{"compound": "Ca2PtH4", "space_group": "I4/mmm", "method": "LAK", "hole effective mass (harmonic mean over directions) [m_0]": 0.390}
{"compound": "Ga2AlNSb2", "space_group": "Imm2", "method": "PET-OMat-S (machine-learned potential)", "cell volume per atom [Å³/atom]": 21.8}
{"compound": "Mg2Sc6BO", "space_group": "Fm-3m", "method": "DFT (r2SCAN)", "enthalpy of formation [eV atom⁻¹]": -0.78}
{"compound": "MgTiIrAl", "space_group": "F-43m", "method": "SCAN+rVV10", "enthalpy of formation [eV atom⁻¹]": -0.81}
{"compound": "CaAgSeCl", "space_group": "R-3m", "method": "DFT-LDA", "cell volume per atom [Å³/atom]": 22.6}
{"compound": "WV3S8", "space_group": "P-6m2", "method": "DFT-LDA", "remark": "doubtful", "cell volume per atom [Å³/atom]": 16.2}
{"compound": "TiCl3", "space_group": "R-3", "system": "under 3 GPa pressure", "method": "DFT (r2SCAN)", "density of states within about 0.2 eV of the Fermi energy [states/eV per atom]": 0.679, "spin polarization near EF [%]": 100, "maximum site-projected spin moment [Bohr magnetons]": 0.825}
{"compound": "Ca7LaZn2", "space_group": "Amm2", "method": "DFT (PBEsol)", "enthalpy of formation [eV atom⁻¹]": -0.03}